Computed values

At the r2SCAN+rVV10 level, bilayer AuBr (remark: this method failed a lab check: normal stiffness) shows a perpendicular interlayer spring constant per unit area (k⊥) of 37.3 GPa/nm.
At the r2SCAN+rVV10 with HSE06 band edges level, tetragonal Ba2HfS4(001) on hexagonal K3As(0001) shows a valence band offset Ev(Ba2HfS4) − Ev(K3As) of -1.63 eV and a conduction band offset Ec(Ba2HfS4) − Ec(K3As) of -0.73 eV.
According to r2SCAN+rVV10, the NiAl(110)/1L BiOI contact has an energy per unit area to separate the interface into unrelaxed slabs of 0.285 J/m^2, an interfacial separation d_int of 3.651 angstrom, a WF of the contact of 4.896 eV and a shift of the vacuum level caused by the 2D overlayer of -0.324 eV.
At the HSE06 level, nickel in an interstitial site at the interface between SiO2 and Si(001), rough-interface model (2D concentration of 1.69×10¹⁴ atoms per cm²) (remark: an idealized interface; this method failed its lab check) shows an impurity energy at the interface relative to the Si interior of -0.05 eV and a dopant-induced potential step at the SiO2/Si interface (positive when SiO2 bands rise relative to Si) of 0.02 eV.
At the r2SCAN+rVV10 level, rhombohedral KLaO2(10-14) with a cubic ZrRu(100) overlayer (remark: this method failed a lab check: work of separation) shows a work of separation of 1.24 J/m^2.
At the HSE06+SOC level, the AlxGa1−xAs (x = 0.875)/Al0.875Ga0.125As0.875P0.125 heterojunction, pseudomorphic on GaAs(001) shows a conduction band offset Ec(Al0.875Ga0.125As0.875P0.125) − Ec(Al0.875Ga0.125As) of -0.048 eV, a valence band offset Ev(Al0.875Ga0.125As) − Ev(Al0.875Ga0.125As0.875P0.125) of 0.047 eV, a computed band gap Eg of Al0.875Ga0.125As of 1.965 eV and a computed band gap Eg of Al0.875Ga0.125As0.875P0.125 of 1.964 eV.
At the r2SCAN+rVV10 with HSE06 band edges level, the cubic Nb(100)/monoclinic HfZrO4(001) [ferroelectric hafnia (100)] interface (remark: this method failed a lab check: a barrier's change between two metals on one substrate) shows a φBn of 1.25 eV and a φBp of 4.47 eV.
According to r2SCAN+rVV10, tetragonal CdZnTe2(100) [zincblende (110)] with a hexagonal TaSi2(10-11) overlayer (remark: this method failed a lab check: work of separation) has a work of separation of 1.00 J/m^2.
According to r2SCAN+rVV10, a ZrS3/SnS2 heterobilayer has an adhesion energy of 14.18 meV Å⁻², an interface spacing of 3.418 angstrom and an interface dipole potential step of -0.047 eV.
According to r2SCAN+rVV10, the Ag(111)/CaF2(110) (fluorite type) interface has an equilibrium interface separation deq of 2.75 angstrom.
According to r2SCAN, a Nb3W gate on Al2O3 (remark: a learned potential made the glass) has a work function Φ of the detached electrode of 3.745 eV and a work per unit area to separate the interface without relaxation of 3.009 J/m^2.
At the HSE06 level, tetragonal AgAlSe2(101) on tetragonal CdSnP2(101) (remark: this method missed its lab check) shows a valence band offset Ev(AgAlSe2) − Ev(CdSnP2) of -0.36 eV and a conduction band offset Ec(AgAlSe2) − Ec(CdSnP2) of 0.75 eV.
According to r2SCAN, Zr5Te4 on β-Ga2O3(001) has a specific interfacial energy of -2.48 J/m^2.
According to r2SCAN+rVV10, I41/amd YSi2(001) on Fm-3m CaTe(100) (remark: this method failed a lab check: work of separation) has a work of separation of 0.44 J/m^2.
At the r2SCAN level, Ru2Si on top of Si(110) shows a specific interfacial energy of -0.16 J/m^2.
According to r2SCAN+rVV10, InSe(0001) (P63/mmc) with a trigonal CaZn2P2(0001) overlayer has a work of separation of 0.45 J/m^2, a minimum interfacial distance of 2.75 angstrom and an interfacial dipole energy of 0.55 eV.
According to r2SCAN+rVV10, P2/c Lu2WO6(001) on R-3 SbI3(01-12) has a work of separation of 0.75 J/m^2, a minimum interfacial distance of 2.01 angstrom and an interfacial dipole energy of -0.82 eV.
At the r2SCAN with HSE06 band edges level, a CuNi gate on HfO2 (remark: a learned potential made the glass; doubtful) shows a φBp of 3.737 eV.
At the HSE06+SOC level, the InxGa1−xAs (x = 0.8125)/Al0.375Ga0.625As0.1875Sb0.8125 heterojunction, pseudomorphic on InAs(110) shows a conduction band offset Ec(Al0.375Ga0.625As0.1875Sb0.8125) − Ec(In0.8125Ga0.1875As) of 1.083 eV, a valence band offset Ev(In0.8125Ga0.1875As) − Ev(Al0.375Ga0.625As0.1875Sb0.8125) of -0.351 eV, a computed band gap Eg of In0.8125Ga0.1875As of 0.213 eV and a computed band gap Eg of Al0.375Ga0.625As0.1875Sb0.8125 of 0.945 eV.
According to r2SCAN+rVV10, the Pd(111)/MgSiN2(010) (β-NaFeO2 type) interface has an equilibrium interface separation deq of 1.84 angstrom.
According to r2SCAN+rVV10 with HSE06 band edges, cubic SrZrO3(100) on cubic AlP(110) has a valence band offset Ev(SrZrO3) − Ev(AlP) of -1.89 eV and a conduction band offset Ec(SrZrO3) − Ec(AlP) of 0.69 eV.
According to r2SCAN+rVV10, cubic SiGe(110) with a hexagonal NbB2(0001) overlayer has a minimum interfacial distance of 2.54 angstrom and an interfacial dipole energy of -0.34 eV.
According to r2SCAN+rVV10, cubic Co2MnSn(110) with a monoclinic Ni3Sn4(001) overlayer has a work of separation of 2.46 J/m^2, a minimum interfacial distance of 2.56 angstrom and a ΔΦ (Ni3Sn4 relative to Co2MnSn) of -0.15 eV.
At the r2SCAN with HSE06 band edges level, Zr3In on top of AlN(10-10) (remark: this method failed its lab check) shows a φBn of 2.20 eV and a φBp of 3.41 eV.
According to r2SCAN+rVV10 with HSE06 band edges, TiO2(101) (P42/mnm) on hexagonal LiO(0001) has a valence band offset Ev(TiO2) − Ev(LiO) of -1.83 eV and a conduction band offset Ec(TiO2) − Ec(LiO) of -2.82 eV.
At the r2SCAN+rVV10 with HSE06 band edges level, P-3m1 PtTe2(0001) on C2/c Y2SiO5(10-1) (remark: this method failed a lab check: a barrier's change between two metals on one substrate) shows a φBn of 3.18 eV and a φBp of 3.38 eV.
At the HSE06 level, interfacial C_N in ZrB2(0001)/GaN(0001) (2D concentration of 2.85×10¹⁴ atoms per cm²) (remark: a lone dopant may differ; an idealized interface; the same calculation in r2SCAN failed its lab check on Si and Ge) shows an E_rel (N site, GaN interior, main interface site = 0) of 1.35 eV, an energy on the N site in the fourth atomic layer of GaN relative to the main interface site of 0.72 eV and an E(N site, 2nd GaN atomic layer) − E(main interface site) of 0.00 eV.
At the r2SCAN+rVV10 with HSE06 band edges level, rhombohedral B6As(10-11) on monoclinic GdTaO4(010) (remark: 4f levels left out) shows a valence band offset Ev(B6As) − Ev(GdTaO4) of 2.61 eV and a conduction band offset Ec(B6As) − Ec(GdTaO4) of 0.40 eV.
According to r2SCAN+rVV10 with HSE06 band edges, the cubic Al(110)/orthorhombic YScO3(001) interface (remark: this method failed a lab check: a barrier's change between two metals on one substrate) has a φBn of 3.01 eV and a φBp of 3.30 eV.
At the r2SCAN level, crystalline Zr3Lu on amorphous HfSiO4 with 4.5 O/nm² between them (remark: a learned potential made the glass) shows a work function Φ of the detached electrode of 3.270 eV and a work per unit area to separate the interface without relaxation of 2.489 J/m^2.
At the r2SCAN+rVV10 level, the Rh(111)/ThO2(110) (fluorite type) interface (remark: this method failed a lab check: a work of adhesion's change between two substrates) shows a work of separation of 1.25 J/m^2, an interfacial work of adhesion (bounded above by 2γ of the metal) of 1.25 J/m^2 and a θc of 122 °.
According to r2SCAN+rVV10 with HSE06 band edges, monolayer PtSe2 on AuIn2(111) (remark: this method failed a lab check: a barrier's change between two contacts, against spectra) has a φBn of 0.788 eV and a φBp of 0.953 eV.